## ordered Cd0.75Zn0.25Se0.5Te0.5 (#8), (010) face, t_film = 11.1 Å
Stillinger-Weber (force field) results
surface energy: 0.66 J/m2

## Sn4S7Se (Cm), sheet, 1 layer
PBE+D3 results
remark: doubtful
mean electron mass: 0.37 m_e

## InAs, (110) film, about 9 Å thick
PBE+D4 results
ionization energy: 4.88 eV

## rock-salt MgS (Fm-3m), (110) surface, 5.5 Å film
r²SCAN+D3(BJ) results
remark: doubtful: it includes the strain energy of another functional's geometry
surface energy: 1.37 J/m2

## calcite-type GaBO3, Sn_Ga, substitution level 1/8
rVV10 results
remark: doubtful: it includes the strain energy of another functional's geometry
substitution energy: 2.13 eV

## VSe2 (#164), sheet, 5-layer slab
r²SCAN+D3(BJ) results
density of states within about 0.2 eV of the Fermi level: 0.776 states/eV per atom

## Li2PdO2 (#71), (010) face, t_film = 7.6 Å
HSE06@PBE results
calculated smallest direct gap: 3.298 eV

## In3GaSe4 (P3m1), Sb substituting for Se (site 2 of 4), 1 in 16
PBE+D3(BJ) results
lattice constant a: 3.980 Å
lattice constant c: 16.66 Å
mean distance from the doped site to its 3 nearest neighbours: 2.797 Å
change in volume per atom: 0.738 %

## ordered Hf0.25Zr0.25Ti0.5Se2 (#156), P_Se (site 5 of 8), 4.17% P substitution
r²SCAN+D3(BJ) results
lattice constant a: 3.665 Å
lattice constant c: 23.98 Å
mean distance from the doped site to its 3 nearest neighbours: 2.431 Å
change in volume per atom: -1.326 %

## ordered W0.75Mo0.25SeTe (#156), W_Te^{0} (site 2 of 4), calculated in a cell of 36 atoms
rev-vdW-DF2 results
largest spin moment on one atom: 0.034 μB

## In2ScAlO6 (#8)
MACE-MPA-0 (machine-learned potential) results
energy of formation: -2.45 eV/atom

## NiZnGa2 (P-3m1), (10-10) surface, 13.3 Å film
DFT (PBEsol) results
surface energy: 1.02 J/m2

## ordered Ba0.5Ca0.5WO4 (#82)
DFT (PBE) results
calculated widest gap near the Fermi level: 4.278 eV
calculated gap between filled and empty levels: 4.278 eV

## ordered Si0.5Ge0.5 (#25)
DFT (PBE) results
lattice constant a: 3.975 Å
lattice constant b: 7.940 Å
lattice constant c: 5.598 Å
density: 3.786 g/cm³
mean distance to the nearest neighbour: 2.405 Å
shortest distance between two atoms other than H: 2.375 Å

## ordered Ga0.25Al0.75N (#156), (11-20) face, t_film = 7.9 Å
PBE+D3 results
electron affinity: 3.32 eV

## SiO2 (#33)
HSE06@PBE results
calculated widest gap near the Fermi level: 7.516 eV
calculated gap between filled and empty levels: 7.516 eV
experimental value: SiO2 (amorphous, fused silica): band gap = 9.0 eV (298 K)